Q: What does DFT (r2SCAN) give for Mg2RhAu (space group Fm-3m)?
A: The unscreened free-electron (Drude) plasma energy is 6.67 eV, the lowest volume plasmon energy Ep is 10.86 eV, the plasmonic quality factor −ε1/ε2 at 633 nm is 0.75, the solar absorptivity of the opaque material is 32 %, the T_vis of a 10 nm film is 38 % and the average interband dielectric loss factor ε″ over the 800–2500 nm band is 15.

Task: estimate the DFT (r2SCAN) result for rock-salt SnP (space group Fm-3m).
Answer: unscreened free-electron (Drude) plasma energy 8.81 eV, lowest volume plasmon energy Ep 1.54 eV, interband absorption edge 1.47 eV, energy width of the transparent range above the plasmon 0.00 eV, solar absorptivity of the opaque material 29 % and T_vis of a 10 nm film 9 %